rhombohedral Cu3VTe3Se (space group R3m) by r2SCAN meta-GGA -> wavenumber of the most intense infrared band 299 1/cm, absolute infrared intensity of the most intense band 49.7 km/mol, sum of IR intensities 169 km/mol, ω_LO,max 331 1/cm
SrAgScSe3 (space group P21/m) by r2SCAN meta-GGA -> wavenumber of the most intense infrared band 164 1/cm, absolute infrared intensity of the most intense band 684 km/mol, sum of IR intensities 1925 km/mol, ω_LO,max 270 1/cm